Computed values

a-SiO₂ slab with 4.1 surface OH per nm², reaction O-H* + NiCp2 → O-Ni(C5H5)* + CpH (NiCp2 = bis(cyclopentadienyl)nickel), lateral cell area: 1.45 nm² | rev-vdW-DF2//r²SCAN+rVV10 (remark: r2SCAN+rVV10 missed its lab check on barriers; one patch of a glass that a learned potential made; the reference surface relaxed to a lower form; the slab has a lower form) | transition-state energy relative to the separated reactants 0.28 eV
pristine W(110), reaction MoCl5 → MoCl4* + Cl* at a full inhibitor layer of pinacolborane (bound by HBpin → BC6H12O2* + ½ H2; 2.7 per nm²), lateral cell area: 1.48 nm² | rev-vdW-DF2//r²SCAN+rVV10 (remark: not checked against measurements; from a constrained structure, not a true saddle; its electronic state is in doubt; the inhibitors move aside, over an unknown barrier; the top may be a constrained point on the way into the layer) | transition-state energy relative to the separated reactants -0.55 eV | ΔETS, inhibited minus uninhibited surface, each at its best site 5.58 eV
a-HfO₂ slab with 6.7 surface OH per nm², reaction O-H* + Hf(NMe2)4 → O-Hf(NMe2)3* + HNMe2 (Hf(NMe2)4 = tetrakis(dimethylamido)hafnium) at a full inhibitor layer of 1-hexyne (bound by BuCCH + OH* → C6H9* + H2O; 5.0 per nm²), lateral cell area: 1.19 nm² | r²SCAN+rVV10 (remark: not checked against measurements; from a constrained structure, not a true saddle; one patch of a glass that a learned potential made) | transition-state energy relative to the separated reactants 4.61 eV | activation barrier relative to the adsorbed state 5.40 eV | ΔETS, inhibited minus uninhibited surface, each at its best site 6.67 eV
bare Cu(111), reaction HfCl4 → HfCl4* (between the inhibitors) at a full inhibitor layer of phenylphosphonic acid (bound by PhPO3H2 → PC6H6O3* + ½ H2; 4.7 per nm²), less one molecule per cell,, 1.48 nm² cell | r²SCAN+rVV10 (remark: not checked against measurements; the inhibitors move aside, over an unknown barrier; the top may be a constrained point on the way into the layer) | transition-state energy relative to the separated reactants -0.31 eV | activation barrier relative to the adsorbed state 0.31 eV
pristine Ru(0001), reaction Ru(tmm)(CO)3 → Ru(tmm)(CO)2* + CO* (Ru(tmm)(CO)3 = tricarbonyl(trimethylenemethane)ruthenium) at a full inhibitor layer of phenol (bound by phenol → C6H5O* + ½ H2; 2.5 per nm²), less one molecule per cell,, lateral cell area: 1.57 nm² | rev-vdW-DF2//r²SCAN+rVV10 (remark: not checked against measurements) | transition-state energy relative to the separated reactants -3.18 eV | activation barrier relative to the adsorbed state 0.26 eV | ΔETS, inhibited minus uninhibited surface, each at its best site 0.16 eV | final-state energy with products adsorbed, relative to reactants at infinite separation -3.27 eV
hydroxylated hexagonal La2O3(0001), with 10.0 OH per nm², reaction Ru(tmm)(CO)3 → Ru(tmm)(CO)2* + CO (Ru(tmm)(CO)3 = tricarbonyl(trimethylenemethane)ruthenium) at a full inhibitor layer of aniline (bound by aniline + OH* → C6H6N* + H2O; 3.3 per nm²), less one molecule per cell,, 1.20 nm² cell | HSE06-D3(BJ)//r²SCAN+rVV10 (remark: not checked against measurements; the slab has a lower form; the surface has many forms, and lower ones may exist) | transition-state energy relative to the separated reactants 1.10 eV | activation barrier relative to the adsorbed state 1.98 eV | ΔETS, inhibited minus uninhibited surface, each at its best site 0.45 eV | final-state energy with products adsorbed, relative to reactants at infinite separation 0.98 eV | energy of the separated products relative to the separated reactants 0.91 eV
bare TiN(100), reaction [C6H6N]* + CCTBA → [C6H6N]Co2(CO)5(C6H10)* + CO (CCTBA = dicobalt hexacarbonyl tert-butylacetylene) at a full inhibitor layer of aniline (bound by aniline → C6H6N* + ½ H2; 4.5 per nm²), 1.78 nm² cell | r²SCAN+rVV10 (remark: not checked against measurements; from a constrained structure, not a true saddle) | transition-state energy relative to the separated reactants 5.20 eV | activation barrier relative to the adsorbed state 5.82 eV
OH-terminated a-WO₃ (4.1 OH/nm²) as a model for tungsten native oxide, reaction MoCl5 → MoCl4* + Cl* at a full inhibitor layer of acetic acid (bound by AcOH + OH* → C2H3O2* + H2O; 3.4 per nm²), lateral cell area: 1.46 nm² | rev-vdW-DF2//r²SCAN+rVV10 (remark: not checked against measurements; one patch of a glass that a learned potential made) | transition-state energy relative to the separated reactants -0.46 eV | activation barrier relative to the adsorbed state 0.51 eV | ΔETS, inhibited minus uninhibited surface, each at its best site 0.09 eV | final-state energy with products adsorbed, relative to reactants at infinite separation -1.15 eV
disordered RuO₂ on Ru(0001) with an OH density of 3.8 nm⁻² (ruthenium native-oxide model), reaction [C6H5N]H* + Ru(EtCp)2 → [C6H5N]Ru(EtCp)* + EtCpH (Ru(EtCp)2 = bis(ethylcyclopentadienyl)ruthenium) at a full inhibitor layer of aniline (bound by aniline + OH* → C6H6N* + H2O; 3.8 per nm²), less one molecule per cell,, lateral cell area: 1.57 nm² | optB88-vdW//r²SCAN+rVV10 (remark: not checked against measurements; its electronic state is in doubt; one patch of a glass that a learned potential made) | transition-state energy relative to the separated reactants 1.78 eV | activation barrier relative to the adsorbed state 3.33 eV | final-state energy with products adsorbed, relative to reactants at infinite separation 0.64 eV | energy of the separated products relative to the separated reactants 0.64 eV
pristine amorphous Al₂O₃, reaction Ru(PhEt)(Et-chd) → Ru(PhEt)* + Et-chd (Ru(PhEt)(Et-chd) = (1-ethyl-1,4-cyclohexadiene)(ethylbenzene)ruthenium), lateral cell area: 1.11 nm² | HSE06-D3(BJ)//r²SCAN+rVV10 (remark: r2SCAN+rVV10 missed its lab check on barriers; a higher saddle may lie on the way; a lower path may exist; crowded by its periodic images; one patch of a glass that a learned potential made; the saddle may be that of another motion) | transition-state energy relative to the separated reactants -0.19 eV